First-principles data

antipolar orthorhombic (Pbca) ZrO2 with Sr on 6.25% of the cation sites and compensating vacancies on 3.12% of the O sites, with the dopants filling adjacent cation planes in turn, normal to the polar phase's c axis, stress-free, Zr30Sr2O62 cell / DFT (LDA) (remark: not checked against measurements) / pseudocubic lattice parameter, shortest axis 5.016 Å / median of the three pseudocubic lattice parameters 5.081 Å / long-axis lattice parameter of the pseudocubic cell 5.217 Å
monoclinic (P21/c) HfO2, clamped to the polar phase's (011) plane at -1% biaxial strain, in its own lowest orientation / r2SCAN+rVV10 (remark: not checked against measurements) / pseudocubic lattice parameter, shortest axis 5.097 Å / median of the three pseudocubic lattice parameters 5.179 Å / long-axis lattice parameter of the pseudocubic cell 5.375 Å
polar orthorhombic (Pca21) ZrO2 with Ca on 3.12% of the cation sites and compensating vacancies on 1.56% of the O sites, clamped to the polar phase's (001) plane at -1% biaxial strain, in its own lowest orientation, one quasi-random Zr31CaO63 cell / DFT-r2SCAN (remark: not checked against measurements) / pseudocubic lattice parameter, shortest axis 5.025 Å / median of the three pseudocubic lattice parameters 5.149 Å / long-axis lattice parameter of the pseudocubic cell 5.235 Å
monoclinic (P21/c) ZrO2 with Y on 6.25% of the cation sites and F on 3.12% of the anion sites, stress-free, one quasi-random Zr30Y2O62F2 cell / DFT-PBEsol (remark: not checked against measurements) / pseudocubic lattice parameter, shortest axis 5.155 Å / median of the three pseudocubic lattice parameters 5.216 Å / long-axis lattice parameter of the pseudocubic cell 5.321 Å